* the gas-phase reaction SiHMe3 + NH3 → SiHMe2(NH2) + CH4: r2SCAN-D4//PBE0-D3(BJ) ΔrH(298 K) -56.3 kJ/mol
* gas-phase reaction Ru(CH3)Cp(CO)2 → Ru(CH3)Cp(CO) + CO: CCSD(T)//PBE0-D3(BJ) (remark: the same calculation in ωB97M-V missed its lab check) heat of reaction, ΔH, at 298 K 206.0 kJ/mol
* the gas-phase reaction AlH3(NMe3) + HF → AlH2F(NMe3) + H2: PBE0-D3(BJ) ΔrH(298 K) -172.6 kJ/mol, ΔS(298 K, 1 bar) for the reaction -15 J/(mol K)
* the gas-phase reaction IrCl(PF3)2 + SiH4 → IrH(PF3)2 + SiH3Cl: r2SCAN-D4//PBE0-D3(BJ) (remark: not checked against measurements) ΔrH(298 K) 53.5 kJ/mol
* the gas-phase reaction Mo(cyclo[CH2CHCHCHCHCHCH])(CO)2 + Si(OH)2(OSiH3)2 → MoH(cyclo[CH2CHCHCHCHCHCH])(OSi(OH)(OSiH3)2)(CO)2, second reactant: a molecular model of a geminal silanol; surface modeled: silica: r2SCAN-D4//ωB97X-D3(BJ) (remark: not checked against measurements) reaction enthalpy ΔHr (298 K) -94.6 kJ/mol
* gas-phase reaction BHI2 → BI2 + H: CCSD(T)//PBE0-D3(BJ) (remark: not checked against measurements) heat of reaction, ΔH, at 298 K 421.6 kJ/mol
* oxidative addition reaction Ru(CO)4 + SiH2Cl2 → Ru(SiH2Cl)Cl(CO)4 in the gas phase: PBE0-D3(BJ)//ωB97X-D3(BJ) (remark: the same calculation in ωB97M-V missed its lab check on transition metals' reaction enthalpies) reaction enthalpy ΔHr (298 K) -89.1 kJ/mol
* vapor-phase ligand metathesis of In(CH3)3 with AlH(CH3)2 giving InH(CH3)2 and Al(CH3)3: PBE0-D3(BJ)//ωB97X-D3(BJ) (remark: not checked against measurements) reaction enthalpy ΔHr (298 K) -25.3 kJ/mol
* gas-phase reaction Mo(OtBu)6 → Mo(OH)(OtBu)5 + Me2C=CH2: ωB97M-V//PBE0-D3(BJ) (remark: not checked against measurements) ΔrH(298 K) 59.2 kJ/mol, ΔrG (298 K, 1 bar) -1 kJ/mol, ΔrG (500 K, 1 bar) -43 kJ/mol, ΔrG (700 K, 1 bar) -83 kJ/mol
* gas-phase reaction SiBr(CH3)3 → SiBr(CH3)2 + CH3: optB88-vdW//PBE0-D3(BJ) (remark: not checked against measurements) heat of reaction, ΔH, at 298 K 362.3 kJ/mol
* gas-phase reaction SeH2 + H2O → SeH(OH) + H2: PBE0-D3(BJ) (remark: not checked against measurements) ΔrH(298 K) 131.9 kJ/mol, ΔS(298 K, 1 bar) for the reaction -14 J/(mol K)
* gas-phase reaction SiCl3(CH2CH2CH3) + Si(O)(OSiH3)3 → SiCl3(CHCH2CH3) + Si(OH)(OSiH3)3, second reactant: a molecular model of a non-bridging oxygen, which is an Si-O radical; surface modeled: silica: ωB97M-V//ωB97X-D3(BJ) (remark: not checked against measurements) reaction enthalpy ΔHr (298 K) -97.6 kJ/mol, Gibbs free energy of reaction at 100 °C and 1 bar -101.3 kJ/mol, Gibbs free energy of reaction at 200 °C and 1 bar -102.8 kJ/mol, Gibbs free energy of reaction at 300 °C and 1 bar -104.5 kJ/mol, Gibbs free energy of reaction at 400 °C and 1 bar -106.3 kJ/mol
* gas-phase reaction Al(CH3)2I → Al(CH3) + CH3I: RPBE//PBE0-D3(BJ) (remark: not checked against measurements) heat of reaction, ΔH, at 298 K 286.0 kJ/mol
* gas-phase insertion Ni(tmeda)Cl2 + SiH2 → Ni(SiH2Cl)(tmeda)Cl, tmeda: tetramethylethylenediamine: PBE0-D3(BJ)//ωB97X-D3(BJ) (remark: the same calculation in ωB97M-V missed its lab check on transition metals' reaction enthalpies) reaction enthalpy ΔHr (298 K) -220.5 kJ/mol
* gas-phase reaction cyclo[C(CO)CHCHCHCH] → cyclo[CCHCHCHCH] + CO: optB88-vdW//PBE0-D3(BJ) (remark: not checked against measurements) heat of reaction, ΔH, at 298 K 349.8 kJ/mol
* gas-phase reaction ZrCl3(NHEt) → ZrHCl3 + HN=CHMe: ωB97M(2)//PBE0-D3(BJ) (remark: not checked against measurements) ΔrH(298 K) 225.4 kJ/mol